Within HSEsol, a (100) film of In2Te (about 9 Å thick, with Tl for the outermost In) is found to have a computed band gap of 0.00 eV. Within GGA-PBEsol, the (100) face of Au4Cu5Zn in C2/m, #12 (13.4 Å film) is found to have a computed band gap of 0.00 eV. Co2Si2Y in I4/mmm, #139 was studied in HISS, where its computed band gap equals 0.00 eV. Within HISS+SOC, Al2CuPtRu2 in Cmmm, #65 is found to have a computed band gap of 0.00 eV. The (010) face of Mg2Se3TeZn2 in Cm, #8 (8.3 Å film) was studied in HISS, where its computed band gap equals 3.56 eV. Al2As6GaIn3 in Cm, #8 was studied in GW (G0W0@r2SCAN), where its computed band gap equals 1.31 eV. A (0001) slab of Al2Cu2Ni (about 10 Å thick (on the ordered crystal's own axes), with In for the outermost Al) was studied in WC, where its computed band gap equals 0.00 eV. Hf2S3Se in Pm was studied in evGW0@r2SCAN, where its computed band gap equals 1.82 eV.